[PBE+D3(BJ)] tungsten molybdenum selenide (W3MoSe8) (Imm2, #44), -2% biaxial strain in the (010) plane: energy relative to the unstrained cell = 12.11 meV/atom, mean in-plane stress, positive in tension = -4.971 GPa
[PBE] Ge3Si7 (Cm, #8), -1.6% uniaxial strain along [010]: energy relative to the unstrained cell = 2.535 meV/atom, uniaxial stress, positive in tension = -2.399 GPa
[PBE] ZrSiC2 (R3m, #160): volume = 13 Å³/atom
[PBEsol] La2ScAlO6 (R-3), -1% biaxial strain in the (0001) plane: energy relative to the unstrained cell = 3.037 meV/atom, mean in-plane stress, positive in tension = -3.850 GPa